{"formula": "pristine α-Al2O3(0001)", "case": "ordered monolayer of the thiol C6H5F9S (R-SH → RS* + H*, R = 1H,1H,2H,2H-perfluorohexyl, H* on a surface anion), 1-molecule cell, 2.56 molecules/nm²", "xc": "optB88-vdW on rev-vdW-DF2 geometries", "remark": "not checked against measurements", "energy of reaction per attached molecule starting from the unfunctionalised substrate and the gas (negative if downhill) [eV]": -2.61}
{"formula": "unfunctionalized TiN(100)", "case": "ordered monolayer of the phosphonic acid C6H7O3P (R-PO(OH)2 → RPO3* + H2, R = phenyl), 1-molecule cell, 3.74 molecules/nm²", "xc": "optB88-vdW on rev-vdW-DF2 geometries", "remark": "not checked against measurements", "energy of reaction per attached molecule starting from the unfunctionalised substrate and the gas (negative if downhill) [eV]": -3.38}
{"formula": "pristine (111) facet of Cu", "case": "ordered monolayer of the alkyne C12H5F17 (R-C≡CH → RCC* + ½ H2, R = 1H,1H,2H,2H-perfluorodecyl), 2-molecule cell, 3.64 molecules/nm²", "xc": "r2SCAN+rVV10 on rev-vdW-DF2 geometries", "remark": "not checked against measurements", "energy of reaction per attached molecule starting from the unfunctionalised substrate and the gas (negative if downhill) [eV]": -1.83, "φ (uncoated substrate) [eV]": 4.93}
{"formula": "bare monoclinic WO3(001)", "case": "ordered monolayer of the phosphonic acid C12H27O3P (R-PO(OH)2 → RPO3H* + H*, R = dodecyl, H* on a surface anion), 1.84 molecules per nm², 1 per cell", "xc": "optB88-vdW on rev-vdW-DF2 geometries", "remark": "not checked against measurements; protons moved, so the layer isn't quite the equation's product", "energy of reaction per attached molecule starting from the unfunctionalised substrate and the gas (negative if downhill) [eV]": -3.33}
{"formula": "pristine (110) facet of Mo", "case": "ordered monolayer of the thiol C11H24S (R-SH → RS* + ½ H2, R = undecyl), 2-molecule cell, 4.09 molecules/nm²", "xc": "rev-vdW-DF2", "remark": "not checked against measurements", "energy of reaction per attached molecule starting from the unfunctionalised substrate and the gas (negative if downhill) [eV]": -3.33, "monolayer formation energy per unit area from the uncoated surface and the gas (negative if favourable) [eV/nm²]": -13.6, "φ (uncoated substrate) [eV]": 4.83}
{"formula": "α-quartz SiO2(0001) with a surface concentration of geminal silanols of 9.7 × 10¹⁴ cm⁻²", "case": "ordered monolayer of the silanetriol C8H20O3Si (O-H* + R-Si(OH)3 → O-Si(OH)2R* + H2O, R = octyl), 1-molecule cell, 4.87 molecules/nm²", "xc": "optB88-vdW on rev-vdW-DF2 geometries", "remark": "not checked against measurements; the silanes aren't cross-linked", "energy of reaction per attached molecule starting from the unfunctionalised substrate and the gas (negative if downhill) [eV]": -1.35}
{"formula": "bare W(110)", "case": "ordered monolayer of the sulfonic acid C10H5F17O3S (R-SO3H → RSO3* + ½ H2, R = 1H,1H,2H,2H-perfluorodecyl), 2.83 molecules per nm², 1 per cell", "xc": "BEEF-vdW on rev-vdW-DF2 geometries", "remark": "not checked against measurements", "energy of reaction per attached molecule starting from the unfunctionalised substrate and the gas (negative if downhill) [eV]": -2.85, "φ (uncoated substrate) [eV]": 5.07}
{"formula": "HfO2(-111) (monoclinic, clean surface)", "case": "ordered monolayer of the sulfonic acid C6H6O3S (R-SO3H → RSO3* + H*, R = phenyl, H* on a surface anion), 1-molecule cell, 2.29 molecules/nm²", "xc": "BEEF-vdW on rev-vdW-DF2 geometries", "remark": "not checked against measurements", "energy of reaction per attached molecule starting from the unfunctionalised substrate and the gas (negative if downhill) [eV]": -2.93}
{"formula": "pristine (0001) facet of Ru", "case": "ordered monolayer of the carboxylic acid C11H5F17O2 (R-COOH → RCOO* + ½ H2, R = 1H,1H,2H,2H-perfluorodecyl), 2-molecule cell, 3.17 molecules/nm²", "xc": "rev-vdW-DF2", "remark": "not checked against measurements", "energy of reaction per attached molecule starting from the unfunctionalised substrate and the gas (negative if downhill) [eV]": -1.97, "monolayer formation energy per unit area from the uncoated surface and the gas (negative if favourable) [eV/nm²]": -6.3, "φ (uncoated substrate) [eV]": 5.34}
{"formula": "bare Co(0001)", "case": "ordered monolayer of the sulfonic acid C12H26O3S (R-SO3H → RSO3* + ½ H2, R = dodecyl), 3.17 molecules per nm², 1 per cell", "xc": "BEEF-vdW on rev-vdW-DF2 geometries", "remark": "not checked against measurements", "energy of reaction per attached molecule starting from the unfunctionalised substrate and the gas (negative if downhill) [eV]": -1.79, "φ (uncoated substrate) [eV]": 5.14}